DFT results

With r2SCAN meta-GGA, we obtain for SrZr(PO4)2 (P-3m1, No. 164) a Zr quadrupolar coupling constant CQ (absolute value) of 23.5 MHz, a highest NQR transition frequency for Zr of 7.05 MHz, an electric field gradient Vzz at P of -3.88 ×10²¹ V/m² and an asymmetry parameter of the electric field gradient at P of 0.00.
Calculations on La3Rh2Zn (P4/mmm, No. 123) with r2SCAN meta-GGA yield a Zn 3d PDOS per atom integrated over occupied states of 9.9 and an occupied Zn 3d band center relative to the Fermi level of -7.31 eV.